Q: What does DFT-HSE06 give for Va_Rb× in K1 Rb1 S4 Sb2 (#5) (32-atom cell, from the pure elements) (remark: doubtful: it includes the strain energy of another functional's geometry)?
A: The defect formation enthalpy ΔHf is 3.54 eV.

Q: What does DFT-HSE06 give for As1 Ba2 Cs1 Rb1 Sb1 (#99)?
A: The a-axis lattice constant is 5.869 Å, the unit cell dimension c is 8.533 Å, the ρ_calc is 3.896 g/cm³, the mean nearest-neighbour (NN) spacing is 3.421 Å, the ⟨dNN⟩ for Cs is 3.638 Å and the ⟨dNN⟩ for Rb is 3.533 Å.

Task: estimate the DFT-r2SCAN result for Cuᵢ× in F6 Ga1 Na1 Sn1 (#149) (27-atom cell) (remark: doubtful).
Answer: calculated widest band gap in the vicinity of the Fermi level 1.978 eV

Task: estimate the DFT-r2SCAN result for Cu_Co in Al1 Co1 Mn2 (#216) (12.5% Cu).
Answer: total spin magnetic moment of the cell 66 μB and largest on-site spin moment 3.767 μB

Task: estimate the DFT-PBEsol result for N_O (site 7 of 9) in Lu1 O3 Y1 (#8) (1 in 18).
Answer: ΔE_sub 5.69 eV

Task: estimate the DFT-PBEsol result for titanium orthosilicate (#186) (remark: doubtful).
Answer: hole conductivity effective mass (directional harmonic mean) 1.781 m₀

Task: estimate the DFT-r2SCAN result for Cu1 P4 (#14).
Answer: average volume per atom 16.8 Å^3/atom

Task: estimate the r2SCAN+SOC result for a (110) slab of Au1 Bi1 (#225) (6.2 Å film).
Answer: calculated bandgap energy 0.00 eV

Task: estimate the vdW-DF-cx result for a (100) slab of Co2 Ni1 Ta1 (#119) (5.4 Å film).
Answer: magnetic moment per atom 0.41 μB per atom

Task: estimate the vdW-DF2 result for Ce_La in Ba1 La2 S5 Zn1 (#140) (1 in 8).
Answer: total spin magnetic moment of the cell 1 μB and largest on-site spin moment 0.922 μB

Q: What does DFT-r2SCAN give for Ti_Bi× in Bi1 Pd6 Ti1 (#123) (32-atom cell)?
A: The electronic density of states near the Fermi level (within about 0.4 eV) is 0.438 states/eV per atom.

Task: estimate the DFT-r2SCAN result for H_O (4-fold site) in bridgmanite (magnesium metasilicate) (#62) (1 in 24).
Answer: total spin magnetic moment of the cell 1 μB and largest on-site spin moment 0.120 μB

Q: What does DFT-PBEsol give for In5 La3 Ni1 (#157)?
A: The electronic density of states near the Fermi level (within about 0.4 eV) is 0.604 states/eV per atom.

Q: What does DFT-HSE06 give for Cdᵢ× in Cd2 Mg1 Se3 (#8) (24-atom cell, from the pure elements) (remark: doubtful: it includes the strain energy of another functional's geometry)?
A: The defect formation enthalpy ΔHf is 2.99 eV.

Task: estimate the DFT-HSE06 result for Co1 Cu2 Pt2 (#160).
Answer: electronic density of states near the Fermi level (within about 0.2 eV) 0.343 states/eV per atom, degree of spin polarisation around EF -20.46 % and largest on-site spin moment 2.235 μB

Q: What does DFT-r2SCAN give for Al12 Ga3 Zn1 (#123) (remark: doubtful)?
A: The electronic density of states near the Fermi level (within about 0.4 eV) is 0.397 states/eV per atom.